Relaxed structures from a DFT study of randomly placed Sb atoms on W sites in W (Im-3m); 12.0 per 100 lattice sites

They can include metastable forms, forms that only their symmetry keeps from distorting, and reference structures, such as a clean host or a free molecule. Many lattices were held, and may come from another functional. Learned potentials proposed many of the starting structures, and made any amorphous part.

A periodic cell (24 Sb and 176 W atoms), relaxed in PBEsol with the lattice free:
200
Lattice="-3.1827 -6.3417 -12.7094 3.1901 -12.6812 6.3517 -14.2849 -1.574 4.751" pbc="T T T"
W -3.217 -6.359 -12.675
W -4.789 -7.914 -11.114
W -3.247 -9.543 -9.562
W -6.374 -9.498 -9.52
W -6.381 -6.325 -9.525
W -3.293 -6.337 -9.507
Sb -1.652 -14.363 -8.008
W -1.625 -11.075 -7.98
Sb -1.677 -7.982 -7.993
W -11.129 -7.872 -7.961
W -7.896 -7.878 -7.98
W -4.796 -7.933 -7.965
W -4.799 -4.749 -7.955
W -7.867 -11.084 -7.94
W -4.777 -11.082 -7.934
W -14.236 -7.968 -7.938
W -15.875 -9.5 -6.38
W -12.706 -9.49 -6.352
Sb -9.508 -9.478 -6.364
W -6.366 -9.499 -6.352
W -12.684 -6.35 -6.367
W -9.534 -6.332 -6.358
W -6.376 -6.333 -6.37
W -3.263 -6.29 -6.351
W -6.384 -15.904 -6.315
W -3.224 -15.92 -6.28
Sb -12.705 -12.663 -6.33
W -9.503 -12.67 -6.345
W -6.38 -12.641 -6.328
W -3.229 -12.645 -6.312
W -3.262 -9.538 -6.337
W -14.302 -14.272 -4.769
W -4.773 -14.267 -4.757
W -1.657 -14.301 -4.762
W -7.857 -14.215 -4.752
W -14.312 -11.076 -4.783
W -4.773 -11.095 -4.77
W -1.651 -11.056 -4.793
W -1.583 -7.955 -4.805
W -14.232 -7.915 -4.775
W -4.796 -7.95 -4.822
W -7.912 -4.784 -4.811
W -4.814 -4.727 -4.83
W -1.613 -4.644 -4.797
W -7.82 -17.481 -4.721
W -4.725 -17.445 -4.746
W -1.6 -17.436 -4.746
W -11.107 -14.229 -4.723
W -11.08 -11.056 -4.699
W -7.89 -11.1 -4.731
W -11.126 -7.884 -4.747
W -7.902 -7.896 -4.73
W -9.487 -19.052 -3.169
W -6.335 -19.033 -3.183
W -12.614 -15.846 -3.203
W -6.322 -15.848 -3.155
W -3.196 -15.85 -3.157
W -9.473 -12.664 -3.175
W -6.329 -12.67 -3.176
W -3.205 -12.661 -3.16
Sb -0.008 -12.675 -3.175
W -12.627 -12.635 -3.224
W -12.638 -9.496 -3.206
W -9.489 -9.494 -3.188
W -6.339 -9.507 -3.176
W -3.193 -9.518 -3.194
W -0.07 -9.543 -3.171
W -15.921 -6.267 -3.243
W -12.633 -6.264 -3.218
W -9.484 -6.341 -3.178
W -6.35 -6.328 -3.191
Sb -3.19 -6.326 -3.247
W -6.354 -3.181 -3.179
W -3.218 -3.193 -3.219
Sb -9.478 -15.861 -3.138
W -0.049 -15.791 -3.136
W -7.863 -17.458 -1.554
W -14.32 -17.4 -1.579
W -4.744 -17.431 -1.594
W -4.763 -14.265 -1.616
W -1.662 -14.314 -1.595
Sb -14.22 -14.2 -1.605
W -11.094 -14.229 -1.565
W -7.882 -14.225 -1.563
W -14.289 -11.166 -1.63
W -11.017 -11.14 -1.631
W -7.901 -11.087 -1.598
W -4.777 -11.105 -1.615
W -1.65 -11.05 -1.615
W -4.81 -7.98 -1.614
W -11.029 -7.893 -1.631
W -7.924 -7.93 -1.605
W -1.563 -7.938 -1.597
Sb -14.261 -7.748 -1.617
W -11.123 -4.772 -1.577
W -7.913 -4.799 -1.584
W -14.288 -4.709 -1.608
W -4.815 -4.698 -1.617
W -1.534 -4.685 -1.569
Sb -1.587 -1.603 -1.576
W -11.066 -17.436 -1.535
W -9.469 -9.516 -0.05
Sb -12.709 -19.014 0.037
W -12.618 -15.867 0
W -6.317 -15.857 -0.021
W -3.175 -15.856 -0.018
W -9.48 -15.848 -0.007
W -0.011 -15.824 -0.015
W -9.478 -12.679 -0.013
W -6.336 -12.672 -0.026
W -3.201 -12.672 -0.018
Sb -0.01 -12.666 0.04
W -12.611 -12.633 -0.019
Sb -12.606 -9.609 -0.04
W -6.344 -9.512 -0.025
W -3.193 -9.52 -0.034
W -0.072 -9.517 0.02
W -9.493 -6.325 -0.012
W -6.342 -6.34 -0.031
Sb -3.214 -6.321 0.034
W -0.066 -6.31 0.007
W -12.655 -6.25 0.018
W -9.507 -3.182 0.002
W -6.353 -3.165 0
W -3.223 -3.176 0.044
W 0.004 -3.204 0.043
W -4.768 -14.261 1.485
W -7.956 -14.24 1.543
W -7.906 -11.108 1.549
W -4.791 -11.07 1.513
W -7.918 -7.986 1.503
W -11.131 -7.929 1.514
W -14.255 -4.758 1.548
W -11.141 -4.712 1.549
W -7.942 -4.712 1.515
W -7.94 -17.456 1.557
W -11.065 -17.386 1.614
W -11.082 -14.276 1.574
W -1.574 -14.328 1.586
W 1.639 -14.276 1.601
W -10.994 -11.161 1.574
W -1.61 -11.041 1.579
W -4.768 -7.984 1.586
W -14.363 -7.858 1.557
W -1.571 -7.941 1.587
W -4.769 -4.659 1.588
W -1.563 -4.719 1.624
W -7.887 -1.62 1.634
W -4.756 -1.566 1.599
W -9.491 -15.84 3.145
W -12.655 -12.66 3.143
W -9.432 -12.714 3.138
W -6.327 -12.666 3.132
W -0.042 -9.589 3.119
W -9.455 -9.496 3.123
W -6.346 -9.533 3.143
W -3.217 -9.538 3.127
Sb -12.778 -9.434 3.139
Sb -9.565 -6.343 3.123
W -0.043 -6.308 3.109
W -12.622 -15.876 3.184
Sb -6.322 -15.855 3.158
Sb -3.174 -12.686 3.153
W -0.013 -12.688 3.166
W -12.708 -6.3 3.171
Sb -6.326 -6.325 3.16
W -3.196 -6.312 3.152
W -12.701 -3.178 3.174
W -9.528 -3.17 3.174
W -6.343 -3.146 3.175
W -11.077 -14.286 4.734
W -7.98 -14.286 4.744
W -7.951 -11.115 4.694
W -4.751 -11.078 4.721
W -7.943 -7.955 4.728
W -11.179 -4.712 4.749
W -4.684 -14.32 4.795
W -1.543 -14.269 4.809
Sb -11.021 -11.157 4.791
W -1.552 -11.084 4.795
W 1.583 -11.108 4.795
W -11.173 -7.933 4.79
W -4.688 -7.905 4.759
Sb -1.638 -7.948 4.767
W -7.944 -4.671 4.755
W -9.494 -15.836 6.33
Sb -6.32 -9.463 6.315
W -12.718 -6.316 6.34
W -12.658 -12.672 6.403
W -9.461 -12.725 6.37
Sb -6.315 -12.733 6.359
W -3.148 -12.697 6.378
W -0.045 -12.678 6.39
W -12.707 -9.472 6.386
W -9.472 -9.513 6.373
W -7.905 -14.353 7.947
W -11.115 -14.267 7.87
W -11.107 -11.092 7.881
W -7.921 -11.067 7.899
Sb -9.487 -12.68 9.495

A periodic cell (24 Sb and 176 W atoms), relaxed in PBEsol with the lattice free:
200
Lattice="-0.0021 -6.3474 -12.7033 -12.7025 -6.3635 3.1817 -6.3506 12.7239 -6.3672" pbc="T T T"
Sb -7.92 4.777 -17.467
W -6.342 0.013 -15.879
W -12.699 3.167 -15.891
W -6.315 6.4 -15.88
W -12.744 0.028 -15.806
W -9.515 0.04 -15.83
W -9.556 3.165 -15.842
W -6.298 3.161 -15.846
W -7.928 4.771 -14.361
W -11.136 -1.581 -14.271
W -17.494 -1.549 -14.327
W -14.292 -1.541 -14.31
W -7.978 -1.545 -14.276
W -4.728 -1.545 -14.288
W -17.495 1.567 -14.266
W -14.273 1.571 -14.259
W -11.152 1.57 -14.325
W -7.904 1.559 -14.312
W -4.787 1.572 -14.269
W -11.155 4.781 -14.316
W -6.349 -3.138 -12.758
W -9.569 -6.308 -12.674
Sb -15.898 -3.169 -12.698
W -3.139 -3.174 -12.741
W -12.741 -3.147 -12.698
W -9.573 -3.144 -12.703
W -15.871 0.019 -12.714
W -12.715 0.011 -12.694
W -9.528 0.02 -12.719
W -6.347 0.023 -12.734
W -3.197 -0.031 -12.74
W -15.88 3.176 -12.717
W -12.727 3.158 -12.734
Sb -9.519 3.17 -12.718
W -6.348 3.181 -12.703
W -9.475 6.308 -12.678
Sb -6.328 6.383 -12.709
W -12.773 -6.277 -12.646
W -8.041 -4.809 -11.177
W -4.69 -4.797 -11.197
W -11.156 -1.551 -11.168
W -7.959 -1.511 -11.198
W -4.749 -1.532 -11.209
W -17.445 1.647 -11.156
W -7.92 -7.973 -11.062
W -4.732 -7.983 -11.089
W -14.305 -7.941 -11.095
W -11.191 -7.897 -11.081
W -14.288 -4.784 -11.082
W -11.173 -4.768 -11.148
W -1.572 -4.756 -11.141
W -17.453 -1.558 -11.104
W -1.599 -1.637 -11.147
W -14.273 -1.541 -11.093
W -14.308 1.594 -11.136
W -11.15 1.562 -11.105
W -7.883 1.57 -11.116
W -4.746 1.611 -11.14
W -14.323 4.738 -11.146
W -11.145 4.768 -11.119
W -7.892 4.755 -11.077
W -4.721 4.759 -11.087
W -7.926 7.988 -11.1
Sb -6.402 -3.214 -9.763
W -12.694 -6.393 -9.561
W -15.931 -3.178 -9.568
W -12.655 -3.17 -9.582
W -3.172 -3.219 -9.627
W -15.915 0.048 -9.561
W -12.69 0.047 -9.573
W -6.351 0.086 -9.61
W -12.713 3.134 -9.621
W -9.464 3.128 -9.59
W -15.906 3.161 -9.58
W -12.7 6.344 -9.601
W -9.453 6.374 -9.59
W -12.7 -9.537 -9.522
Sb -9.541 -9.548 -9.471
W -9.547 -6.367 -9.503
W -6.386 -6.436 -9.542
W -3.18 -6.369 -9.533
Sb -9.558 -3.142 -9.547
W -9.536 0.015 -9.549
W -3.217 0 -9.543
W -19.008 3.163 -9.506
W -6.341 3.212 -9.531
W -3.217 3.224 -9.495
W -6.316 6.373 -9.531
W -6.356 9.555 -9.542
W -1.59 -4.737 -7.977
W -14.298 1.616 -7.953
W -11.136 1.611 -7.956
W -7.975 1.669 -7.995
W -4.704 1.716 -8.001
Sb -11.083 4.691 -8.046
W -7.874 4.78 -7.984
W -7.838 8.022 -7.986
W -11.163 -7.925 -7.904
W -7.929 -7.935 -7.883
Sb -14.293 -4.807 -7.921
W -11.138 -4.793 -7.922
W -7.956 -4.815 -7.912
Sb -4.723 -4.847 -7.857
Sb -4.73 -1.591 -7.912
Sb -1.56 -1.601 -7.948
Sb -14.29 -1.527 -7.947
W -11.17 -1.535 -7.941
W -7.941 -1.512 -7.932
W -17.428 1.636 -7.907
Sb -14.341 4.747 -7.947
W -17.481 4.762 -7.945
W -4.748 4.808 -7.948
W -11.036 7.914 -7.946
W -12.682 -9.574 -6.391
W -12.649 -6.376 -6.352
W -9.528 -6.387 -6.362
W -9.579 -3.217 -6.414
W -9.608 0.06 -6.438
Sb -6.314 0.267 -6.369
W -9.49 3.119 -6.37
W -6.316 3.248 -6.374
W -6.318 6.38 -6.367
W -9.552 9.539 -6.375
W -6.302 9.538 -6.395
W -6.376 -6.443 -6.337
W -12.68 -3.155 -6.31
W -15.894 0.05 -6.315
W -12.683 0.04 -6.329
W -3.131 0.089 -6.281
W -12.753 3.11 -6.332
W -15.948 3.171 -6.305
W -3.15 3.229 -6.347
W -15.925 6.352 -6.314
W -12.782 6.412 -6.295
Sb -9.342 6.507 -6.338
W -6.393 -3.246 -6.186
W -3.108 -3.22 -6.25
Sb -8.026 -1.459 -4.852
W -11.119 -7.966 -4.758
W -7.949 -4.913 -4.802
W -4.704 -4.851 -4.769
W -11.167 -4.839 -4.825
W -14.305 -1.57 -4.77
W -11.155 -1.545 -4.835
W -17.447 1.607 -4.761
W -14.313 1.606 -4.775
W -11.155 1.61 -4.754
W -8.029 1.64 -4.752
W -17.464 4.754 -4.767
W -7.924 4.821 -4.763
W -4.713 4.817 -4.806
W -4.773 7.937 -4.81
W -14.277 -4.736 -4.746
W -1.558 -1.58 -4.735
W -4.684 -1.535 -4.736
W -4.646 1.665 -4.748
W -14.314 4.749 -4.742
Sb -11.194 4.73 -4.686
W -14.238 7.869 -4.746
W -11.117 7.965 -4.749
W -7.867 8.04 -4.707
W -9.573 -6.381 -3.205
Sb -9.587 -3.364 -3.207
W -12.739 -3.182 -3.188
W -3.151 -3.175 -3.159
W -15.902 0.012 -3.173
W -3.127 0.013 -3.159
W -12.804 0.077 -3.227
W -9.577 0.083 -3.174
W -15.879 3.184 -3.178
Sb -6.357 3.196 -3.171
W -3.145 3.201 -3.185
W -15.884 6.347 -3.178
W -3.189 6.348 -3.18
W -12.697 -6.351 -3.129
Sb -6.267 -3.267 -3.139
W -6.269 0.096 -3.129
W -12.757 3.153 -3.114
W -9.537 3.186 -3.121
W -11.178 -4.884 -1.558
W -14.271 -4.765 -1.577
W -14.296 -1.585 -1.599
W -7.894 -1.606 -1.619
W -4.684 -1.595 -1.586
W -1.558 -1.576 -1.615
Sb -11.29 -1.442 -1.598
W -14.29 1.57 -1.604
W -11.145 1.614 -1.584
W -8.04 1.607 -1.587
W -4.665 1.597 -1.59
W -1.578 1.598 -1.603
W -7.892 -4.892 -1.546
W -12.707 -6.38 0.024
Sb -9.469 -3.259 0.026
W -12.765 -3.192 0.037
W -6.323 -3.203 0.03
Sb -6.378 -0.021 -0.013
W -3.165 0.005 -0.041
W -11.173 -4.845 1.608
W -12.681 -6.331 3.153

A periodic cell (24 Sb and 176 W atoms), relaxed in PBEsol with the lattice free:
200
Lattice="0.0177 12.7055 6.362 0.0105 6.355 -12.7283 -15.903 -0.023 0.0017" pbc="T T T"
W -6.372 6.348 -12.701
W -3.123 6.427 -12.667
Sb -8.103 7.769 -11.155
W -11.087 7.911 -11.182
W -4.689 7.903 -11.136
Sb -14.383 7.986 -11.075
W -1.595 7.967 -11.121
W -12.709 9.548 -9.563
W -9.542 9.518 -9.569
W -3.16 9.511 -9.569
W -12.747 6.311 -9.52
W -9.565 6.258 -9.513
W -6.333 6.308 -9.485
W -3.166 6.365 -9.515
W -0.044 6.356 -9.514
Sb -6.337 9.538 -9.517
W -0.052 9.577 -9.52
W -14.265 4.803 -7.98
W -1.612 4.821 -7.966
W -1.574 7.962 -7.959
W -14.344 11.022 -8.032
W -11.112 10.98 -8.01
W -1.572 11.11 -7.956
Sb -1.546 14.156 -7.982
W -14.258 14.25 -7.99
W -11.142 14.293 -7.992
W -7.937 4.747 -7.922
W -11.133 4.76 -7.939
W -4.776 4.787 -7.941
W -14.308 7.92 -7.94
Sb -11.125 7.914 -7.938
W -7.973 7.884 -7.871
W -4.741 7.9 -7.904
W -7.965 11.075 -7.882
Sb -7.836 14.322 -7.88
W -4.756 14.323 -7.94
Sb -4.646 11.225 -7.838
Sb -12.715 12.522 -6.505
Sb -15.868 3.175 -6.374
W -6.385 3.222 -6.381
W -3.132 3.214 -6.412
W -15.856 6.322 -6.395
W -3.195 6.351 -6.383
W -15.839 9.534 -6.408
W -9.485 15.933 -6.367
W -12.716 15.961 -6.438
W -12.748 3.192 -6.314
W -9.546 3.207 -6.33
W -12.737 6.325 -6.31
W -9.507 6.315 -6.305
W -6.367 6.34 -6.342
W -12.738 9.521 -6.324
W -9.506 9.528 -6.305
W -6.366 9.482 -6.301
W -3.144 9.542 -6.334
W -15.88 12.602 -6.341
W -9.471 12.635 -6.343
W -6.302 15.897 -6.253
W 0.021 15.925 -6.335
W -6.319 12.682 -6.233
W -3.13 12.732 -6.216
Sb -3.108 15.877 -6.156
W -4.816 4.733 -4.821
W -11.126 4.75 -4.768
W -7.979 4.771 -4.791
W -1.548 4.752 -4.78
W -14.279 7.925 -4.771
W -11.13 7.917 -4.762
W -7.956 7.935 -4.763
W -4.824 7.933 -4.782
Sb -1.477 8.028 -4.82
W -11.079 11.049 -4.758
Sb -11.007 14.346 -4.775
W -14.304 17.417 -4.756
W -11.087 17.41 -4.759
W -14.25 4.778 -4.744
W -14.319 11.042 -4.74
W -7.925 11.099 -4.732
W -4.759 11.104 -4.73
W -1.563 11.121 -4.743
Sb -14.367 14.312 -4.696
W -7.9 14.29 -4.735
W -4.781 14.256 -4.652
W -7.931 17.443 -4.733
W -4.772 17.5 -4.671
W -1.526 17.54 -4.699
W -1.53 14.249 -4.636
W -15.864 3.129 -3.176
W -12.714 3.168 -3.194
W -9.582 3.176 -3.192
W -6.414 3.214 -3.202
W -3.113 3.208 -3.162
Sb -3.141 6.245 -3.202
W -15.825 6.303 -3.154
W -12.713 6.328 -3.177
W -9.563 6.339 -3.18
W -6.439 6.318 -3.218
W -12.695 9.473 -3.17
W -9.551 9.497 -3.181
W -6.429 9.57 -3.198
W -3.175 9.583 -3.164
W -9.444 12.626 -3.169
W -12.705 15.905 -3.15
W -15.813 9.545 -3.142
W -12.735 12.585 -3.119
W -6.325 12.709 -3.138
W -3.172 12.708 -3.126
W -0.011 12.67 -3.102
W -9.444 15.923 -3.15
W -6.334 15.881 -3.134
W -3.164 15.903 -3.135
W -0.012 15.943 -3.107
W -11.119 1.599 -1.673
W -8.019 4.787 -1.67
W -14.334 1.611 -1.638
W -8.046 1.569 -1.618
W -4.703 1.572 -1.631
W -1.574 1.596 -1.582
W -11.146 4.747 -1.62
W -4.753 4.741 -1.622
W -1.524 4.705 -1.558
W -14.29 4.764 -1.598
W -14.273 7.915 -1.605
W -11.127 7.926 -1.622
W -7.975 7.936 -1.606
W -1.496 7.928 -1.581
Sb -4.899 7.956 -1.592
W -14.271 11.075 -1.597
W -11.118 11.078 -1.589
W -7.96 11.107 -1.596
W -4.785 11.183 -1.607
W -1.523 11.157 -1.606
W -14.263 14.236 -1.591
Sb -11.105 14.274 -1.558
W -7.942 14.28 -1.596
W -4.768 14.317 -1.568
W -1.585 14.266 -1.585
W -12.704 3.187 -0.06
W -9.576 3.169 -0.059
Sb -6.339 3.205 -0.11
W -3.158 3.167 -0.013
W -0.048 3.213 -0.047
W -15.871 6.327 -0.02
W -12.72 6.334 -0.03
W -9.574 6.34 -0.037
W -6.405 6.327 0.003
W -3.152 6.301 0.003
W -15.833 9.522 -0.019
W -12.702 9.488 -0.024
W -9.552 9.506 -0.024
W -6.431 9.551 0.026
W -9.52 12.644 0.02
W -15.856 12.69 0.012
W -12.721 12.651 0.035
W -6.381 12.704 -0.029
W -3.104 12.698 -0.029
Sb -3.094 9.617 0.078
W -14.324 4.725 1.546
W -11.191 4.703 1.508
W -7.981 4.813 1.5
W -4.708 4.799 1.539
W -14.255 7.867 1.518
W -11.157 7.943 1.523
W -7.937 7.941 1.518
W -14.224 11.133 1.53
W -8.028 11.054 1.533
W -8.039 14.346 1.531
Sb -4.667 14.362 1.53
W -1.58 4.763 1.572
W -4.777 7.936 1.602
W -1.546 7.878 1.556
W -11.124 11.086 1.561
W -4.813 11.135 1.625
W -1.518 11.204 1.587
W -14.255 14.255 1.607
W -11.127 14.276 1.572
W -1.558 14.293 1.624
W -15.848 6.276 3.11
W -12.72 6.314 3.106
Sb -9.61 6.279 3.105
W -3.177 6.325 3.082
W -12.71 9.504 3.134
W -9.571 9.525 3.122
W -6.348 9.494 3.128
W -3.165 9.468 3.119
Sb -15.803 9.564 3.094
W -9.571 12.689 3.144
Sb -6.538 12.713 3.094
W -6.285 6.382 3.154
W -15.853 12.711 3.178
W -12.692 12.695 3.16
W -3.052 12.739 3.184
W -11.084 11.039 4.692
W -14.29 11.111 4.73
W -7.973 11.071 4.788
Sb -4.73 11.145 4.763
W -1.55 11.177 4.808
Sb -12.657 12.626 6.285
W -9.599 12.622 6.284
W -0.009 12.705 6.335
